Calculated properties

crystal, case, method, remark, result
"freestanding Hf₀.₅Zr₀.₅O₂ membrane with (011) faces and 8 cation layers, derived from the polar oIII polymorph (Pca2_1)", "polar axis along c, alternating Hf and Zr planes, 4 H₂O adsorbed per 37 Å² surface cell on each side", LDA on r2SCAN+rVV10 geometries, the same calculation in r2SCAN+rVV10 missed its lab check; includes the effect of the field from its faces' net charge; the bare film is only metastable, total-energy change on adsorption per H₂O added to the pristine slab (negative if stabilizing) -1.590 eV
"freestanding ZrO₂ membrane with (101) faces and 8 cation layers, derived from the polar oIII polymorph (Pca2_1)", "polar axis [001], coverage of 4 H₂O per 37 Å² on each face, with 1 H⁺ per 37 Å² shifted from the positive face to the negative face", one-shot HSE06 on r2SCAN+rVV10 orbitals and geometries, not checked against measurements; the bare film is only metastable, H₂O adsorption energy per cell relative to the bare film (negative = favorable) -9.633 eV
a free-standing (010) film of 4 cation layers cut from polar orthorhombic (Pca21) HfO2, "polar axis c, with 2 × (O replaced by 2 F) on each face per 26 Å² cell", LDA on r2SCAN+rVV10 geometries, not checked against measurements; the bare film is only metastable; it may have no barrier to the lower form; only metastable, "surface reaction energy for HF on the bare film, per O swapped for 2 F with H₂O eliminated (negative if downhill) -2.560 eV"